First-principles data

Task: estimate the GGA-PBEsol result for TiTaGe2 (Pmmm).
Answer: bulk modulus 152 GPa

Q: What does PET-OMat-S (machine-learned potential) give for MgScIrSi (F-43m)?
A: The bulk modulus is 134 GPa.

Task: estimate the r²SCAN result for CaLaPb6 (Fm-3m).
Answer: bulk modulus 47 GPa

Q: What does r²SCAN give for MgNi2Al (Fm-3m)?
A: The bulk modulus is 137 GPa.

Q: What does r²SCAN give for Ni2CuIn (P4/mmm)?
A: The bulk modulus is 162 GPa.

Task: estimate the MACE-MPA-0 (machine-learned potential) result for ordered YAs0.2Sb0.8 (I4/mmm).
Answer: bulk modulus 61 GPa

Q: What does PET-OMAD-S+D3(BJ) (machine-learned potential) give for LiScBr4 (P2/m)?
A: The bulk modulus is 21 GPa.

Q: What does HSE06+D3(BJ) give for LuBi3O4Br4 (I4mm)?
A: The bulk modulus is 47 GPa.